When the (112̄0) surface of Hf₂GaN (No. 166) (6.4-Å-thick slab) is calculated with GGA-PBEsol, the density of states within about 0.2 eV of the Fermi level is 0.560 states/eV per atom.